Computed values

[VASP (PBEsol)] B-doped Si (10^19.8 cm⁻³) grown at 1200 °C (remark: in holes, at the solubility limit): log₁₀(doping limit/cm⁻³) = 20.22
[r²SCAN+rVV10] Zr2N2S in P-3m1: ρ_calc = 5.56 g/cm^3, formation energy ΔEcp relative to the most competing phases = 11 meV per atom, cohesive energy Ec = 6.95 eV per atom